According to r²SCAN+SOC, Ti7InN2 (#225) has an electronic density of states near the Fermi level (within about 0.2 eV) of 1.040 states/eV per atom.

At the GGA-PBEsol level, SrAl (#194) (remark: doubtful) shows an electronic density of states near the Fermi level (within about 0.2 eV) of 0.574 states/eV per atom.

At the GGA-PBEsol level, FePt2Ni (#123) (under uniaxial strain of -1.5% in the [001] direction) shows an electronic density of states near the Fermi level (within about 0.2 eV) of 0.880 states/eV per atom, a mean Fermi speed of 3.261 10⁵ m/s, a DOS spin polarization near EF of -55.11 %, a maximum site-projected spin moment of 3.162 μB, a ΔE vs. the undeformed cell of 1.798 meV per atom and a σ_uniaxial (tensile > 0) of -2.833 GPa.

At the r²SCAN level, SrPdNi (Imma) shows an electronic density of states near the Fermi level (within about 0.2 eV) of 0.618 states/eV per atom.

At the GGA-PBEsol level, CaAu2Ag2 (#139) shows an electronic density of states near the Fermi level (within about 0.2 eV) of 0.356 states/eV per atom, a polarization-averaged intraband plasma energy of 5.648 eV, a ħω_p,ab of 4.549 eV, a ħω_p,c of 7.370 eV, a direction-averaged ρλ of 14.25 10⁻¹⁶ Ω m² and a resistivity–mean free path product in the basal plane of 23.04 10⁻¹⁶ Ω m².

Experimentally, CoPd (phase not stated) has an ordered moment of 1.97 μB (for Co, neutron diffraction). According to r²SCAN+rVV10, CoPd (P4/mmm) has an electronic density of states near the Fermi level (within about 0.2 eV) of 0.784 states/eV per atom, a mean Fermi speed of 4.262 10⁵ m/s, a DOS spin polarization near EF of -64.81 % and a maximum site-projected spin moment of 2.121 μB.

According to LDA, Pd2B (#12) has an electronic density of states near the Fermi level (within about 0.2 eV) of 0.363 states/eV per atom.

At the LDA level, Sn2AsS (R-3m) (-3.6% uniaxial strain along [11-20]) shows an electronic density of states near the Fermi level (within about 0.2 eV) of 0.470 states/eV per atom, a mean Fermi speed of 7.244 10⁵ m/s and a σ_uniaxial (tensile > 0) of -2.383 GPa.